| Crystal | Space group | System | Theory | Remark | Result |
|---|---|---|---|---|---|
| O vacancy plus added NH near the interface between amorphous HfO2 and the amorphous SiO2 beneath it | - | 1.2 Å into the amorphous HfO2 from interface 1 | DFT-HSE06 | one site in one model; the passivant doesn't stay bonded at the defect; its depth differs with its charge | net spin moment (charge state +6) 0.00 μB |
| wurtzite AlN | P63mc | Ti on Al's site next to Zn on Al's site, charge +1, spin 1/2, about Cs symmetry, nucleus: N with 3 Al at 1.85 to 1.88 Å and 1 Zn at 1.95 Å, 3.29 Å from the atom with the most spin, mean of 2 alike | DFT-HSE06 | - | isotropic ¹⁴N hyperfine coupling a 2.80 MHz; axial ¹⁴N hyperfine coupling b (A∥ = a + 2b) 3.62 MHz; quadrupole coupling eQVzz/h of ¹⁴N 1.14 MHz; field-gradient asymmetry η 0.38; net spin on the atom (in its Voronoi cell) 0.067 electrons; net s spin on the atom (in its PAW sphere) 0.002 electrons |
| CH3CH2OH* decomposition to CH3CH2O* and H* on the (0001) face of ruthenium carrying 2.5 acetylacetonate groups per square nanometer | - | 1.59 nm² cell, acac: acetylacetonate | harmonic transition-state theory on RPBE//rev-vdW-DF2 | the barrier may be too high, as the path starts above the reactants' lowest state; any barrier to entering the layer is left out | log10 of the reaction probability per collision from the gas (300 °C, if the layer doesn't block it) -11.8 |
| non-crystalline In–Ga–Zn oxide with [In]:[Ga]:[Zn] = 3:1:1 | - | O atom (bonded to 2 In and 1 Ga; 3.32 Å from the defect) at an O vacancy (charge 0; the missing O was bonded to 3 In and 1 Zn; nearest metals In at 2.0 Å, In at 2.1 Å, Zn at 2.5 Å, In at 2.7 Å and Zn at 2.9 Å) | LAK on r2SCAN geometries | such values missed their lab check; a learned potential made the glass; it may ionize in a larger cell | quadrupole coupling C_Q of ¹⁷O 5.06 MHz |
| zinc monoxide (ZnO) | - | Ag–N defect pair (Ag_Zn–N_O), charge 0, spin 1, about C1 symmetry, nucleus: Ag with 1 N at 2.02 Å and 3 O at 2.15 to 2.25 Å, part of the defect, 2.02 Å from the atom with the most spin | DD-PBE0 on HSE06 geometries | the ground state is unsure | net spin on the atom (in its Voronoi cell) 0.439 electrons |
| β-Ga2O3 | C2/m | Mo on Ga's site, tetrahedral Ga site, charge +1, 2 unpaired electrons | HSE06 (partly with r2SCAN force constants) + T-matrix | not checked against measurements; the defect's scattering is probably a little low; a charged defect's resonance can depend on the cell's size; leaves out scattering by the defect's spin or reorientation | lowest resonant phonon-scattering frequency (sharp or broad, from the scattering phase shifts) 1.7 THz |
| V_O+2H complex in a-GaZnO (Ga:Zn = 1:5) | - | 7 sampled sites that can trap electrons, Fermi level at the conduction band minimum | HISS | a learned potential made the glass; not checked against measurements | share of sites whose stable charge is 0 86 %; share of sites whose stable charge is +2 14 % |
| single Cl adatom on monolayer WS2 | - | - | DFT-PBEsol | not checked against measurements | adsorption energy from the free atom (negative if bound) -0.977 eV |
| In-Ga-O in the amorphous phase (In:Ga at. ratio 1:2) | - | O atom (bonded to 3 In and 1 Ga; 3.24 Å from the defect) at an O vacancy (charge +2; the missing O was bonded to 1 In and 2 Ga; nearest metals In at 2.1 Å, Ga at 2.2 Å, Ga at 2.4 Å, Ga at 3.0 Å and Ga at 3.7 Å) | HSE06 on r2SCAN geometries | such values missed their lab check; a learned potential made the glass; includes a lasting rearrangement of the glass | quadrupole coupling C_Q of ¹⁷O -2.91 MHz |
| InGaZnO4 with an amorphous structure | - | Zn atom (bonded to 4 O; 3.57 Å from the defect) at an O vacancy with one H 2.6 Å away (charge -1; as H on metal; the missing O was bonded to 1 In, 1 Ga and 1 Zn; the metals nearest to the vacant site are In at 1.5 Å, Ga at 1.6 Å, Ga at 2.6 Å, Ga at 3.5 Å and Ga at 3.6 Å) | DFT-r2SCAN | such values missed their lab check; a learned potential made the glass; the structure isn't a minimum in HSE06; metals trap two of the electrons, and in HSE06 such forms are almost never as stable as charge +1 | quadrupole coupling C_Q of ⁶⁷Zn 22.1 MHz; field-gradient asymmetry η 0.68 |
| reaction Cu(P(CH3)3)(acac)(g) + 11/2 O3(g) → Cu(s) + CH3C(O)CHO(g) + P(CH3)3(g) + 2 CO2(g) + 11/2 O2(g) + 3/2 H2O(g) | - | acac: acetylacetonate | ωB97M-V with measured sublimation enthalpies | this method missed its lab check | reaction enthalpy at 298 K -21.08 eV |
| non-crystalline In–Ga–Zn oxide with [In]:[Ga]:[Zn] = 5:1:6 | - | O atom (neighbours In at 2.11 Å (which has 5 O), In at 2.17 Å (5 O), In at 2.20 Å (5 O)), defect-free, quenched sample 6, 1 eV broadening, energy scale calibrated to ZnO's measured peak | r2SCAN with a full core hole | such values missed their lab check; a learned potential made the glass | onset of the O K-edge absorption (where the cross-section reaches 0.25 Mb) 531.17 eV; centroid of the O K-edge absorption (over 528 to 548 eV) 538.20 eV; peak energy of the O K-edge absorption (1st of 3 peaks) 532.7 eV; peak energy of the O K-edge absorption (2nd of 3 peaks) 537.1 eV; peak energy of the O K-edge absorption (3rd of 3 peaks) 544.4 eV |
| monoclinic zirconium oxide | No. 14 | Hf–Nb defect pair (Hf_Zr–Nb_Zr), charge -1, spin 1, about C1 symmetry, nucleus: O with 2 Zr at 2.14 to 2.23 Å, 1 Hf at 2.19 Å and 1 Nb at 2.23 Å, 2.23 Å from the atom with the most spin | r2SCAN on HSE06 geometries | in a test radical the isotropic part was over 25% off the all-electron value | isotropic ¹⁷O hyperfine coupling a -1.54 MHz; axial ¹⁷O hyperfine coupling b (A∥ = a + 2b) -1.64 MHz |
| magnesium monoxide (MgO) | - | Sc–Sc defect pair (Sc_Mg–Sc_Mg), charge +1, spin 1/2, about D2h symmetry, nucleus: Sc with 6 O at 2.11 to 2.17 Å, part of the defect and with the most spin, mean of 2 alike | DFT-HSE06 | - | net spin on the atom (in its Voronoi cell) 0.394 electrons; net s spin on the atom (in its PAW sphere) 0.005 electrons; net p spin on the atom (in its PAW sphere) 0.008 electrons; net d spin on the atom (in its PAW sphere) 0.387 electrons |
| rutile germanium oxide | No. 136 | As–N defect pair (As_Ge–N_O), in its lowest form at each charge | DFT-HSE06 | the supercell may bias an open shell's anisotropy; not checked against measurements | transition level above the valence band top at a hydrostatic volume change of -1.5% (+1/0) 1.529 eV; transition level above the valence band top at a hydrostatic volume change of +1.5% (+1/0) 1.551 eV; transition level above the valence band top at -2% biaxial strain in the (001) plane (+1/0) 1.540 eV; transition level above the valence band top at +2% biaxial strain in the (001) plane (+1/0) 1.541 eV; transition level above the valence band top at -1% strain under uniaxial stress along [100] (+1/0) 1.547 eV; transition level above the valence band top at +1% strain under uniaxial stress along [100] (+1/0) 1.547 eV |
| isolated F atom on unsupported monolayer WS2 (1H phase) with one upper-surface S vacancy | - | - | r2SCAN+rVV10 | r2SCAN+rVV10 missed the one such barrier measured; bonds of the sheet break open; the atom probably desorbs more easily than it passes | barrier to pass through the sheet from where it lands (from above) 6.16 eV; barrier to pass through the sheet from where it lands (from below) 3.55 eV |
| bare monoclinic HfO2(-111) | - | Cl atom (bonded to Al, and to Hf of the surface; one of 2 alike) of intact adsorbed AlCl3, coverage 0.76 per nm² | r2SCAN ΔSCF on r2SCAN+rVV10 geometries | not checked against measurements | core-level Cl 2p3/2 binding-energy shift (relative to Cl bonded to Al in gaseous AlCl3) -1.88 eV; initial-state part of the Cl 2p3/2 shift (relative to Cl bonded to Al in gaseous AlCl3) -0.47 eV; final-state (screening) part of the Cl 2p3/2 shift (relative to Cl bonded to Al in gaseous AlCl3) -1.41 eV |
| hydrogen interstitial (H_i) in a-In-Al-Zn-O with In:Al:Zn = 3:1:2 | - | 154-atom sample no. 5 | HISS + transition-state theory with r2SCAN prefactors | a learned potential made the glass; the activation energy is too high, to judge by measurements on In-Ga-Zn oxides | log10 of the defect's diffusivity in cm²/s (charge +1, at 100 °C) -17.9; log10 of the defect's diffusivity in cm²/s (charge +1, at 200 °C) -14.4; log10 of the defect's diffusivity in cm²/s (charge +1, at 300 °C) -12.1; log10 of the defect's diffusivity in cm²/s (charge +1, at 400 °C) -10.6 |
| perovskite SrZrO3 with 2 Er for Zr and 1 O vacancy in 8 formula units | - | lowest arrangement found, stress-free, space group Pm, pseudocubic axes a ≤ b ≤ c | PBEsol on r2SCAN+rVV10 geometries | this method missed its lab check | optical permittivity along a 4.51; optical permittivity along b 4.46; optical permittivity along c 4.46 |
| reaction Rh(EtCp)(cod)* → Rh(cyclo[CCH2CH2CHCHCH2CH2CH])(EtCp)* + H* on Rh(211) precovered with 7.9 O per nm² | - | 1.78 nm² cell, cod: 1,5-cyclooctadiene | RPBE//rev-vdW-DF2 | the layer rearranges into a higher form than its reference, and a lower one may exist; the reactant is unbound in this method, so this means little | activation barrier from the adsorbed reactant 2.20 eV |
| indium monophosphide (InP) | - | C–Se defect pair (C_P–Se_P), in its lowest form at each charge | DFT-HSE06 | - | relaxation volume (charge 0) -14.9 Å³; slope of the formation energy with tensile biaxial strain in the (001) plane (charge 0, minimum over orientations) 54 meV/%; slope of the formation energy with tensile biaxial strain in the (001) plane (charge 0, maximum over orientations) 63 meV/%; slope of the formation energy with tensile strain under uniaxial stress along [110] (charge 0, minimum over orientations) 22 meV/%; slope of the formation energy with tensile strain under uniaxial stress along [110] (charge 0, maximum over orientations) 32 meV/% |
| amorphous-phase SrTiO3 | - | reaction Ti-O + NH3 → Ti-NH2 + H-O of one molecule with one Ti-O bond, at one 1.83 Å bond picked as typical, with the attacked Ti bonded to 5 O, and the leaving O to 2 Ti and 2 Sr at angles of 90°, 94° and 129° to the bond | r2SCAN+rVV10 | this method missed its lab check on reaction energies; a learned potential made the glass; other bonds change too; the search is unsure in glasses with a metal; the attacked bond doesn't fully break | free energy of reaction (each gas at 1 bar, 25 °C) 1.56 eV; free energy of reaction (each gas at 1 bar, 400 °C) 2.21 eV; free energy of reaction (each gas at 1 bar, 900 °C) 3.02 eV |
| InAlP2 | P-4m2 | interstitial Mo | G₀W₀@r2SCAN + r2SCAN relaxation energies | a lower state may be missing; less sure for a partly filled d or f shell; not converged with the cell's size; not checked against measurements | transition level above valence band (+1/0) 1.25 eV |
| non-crystalline In–Ga–Zn oxide with [In]:[Ga]:[Zn] = 2:3:1 | - | O atom (bonded to 1 In, 2 Ga and 1 Zn; 3.79 Å from the defect) at interstitial H (charge -1; as H on metal; nearest metals In at 1.7 Å, In at 3.0 Å, Ga at 3.1 Å, Ga at 3.3 Å and Ga at 3.6 Å) | HSE06 on r2SCAN geometries | such values missed their lab check; a learned potential made the glass; usually not the lowest form at this charge | quadrupole coupling C_Q of ¹⁷O 2.83 MHz |